formula  space group  theory  result
SnGa7K2  P-4m2, no. 115  r2SCAN+rVV10  net magnetic moment 0.0 μB per atom
SnAlInZnN4  Pc, no. 7  HSE06  computed least direct gap 2.08 eV; computed band gap with spin-orbit coupling 2.08 eV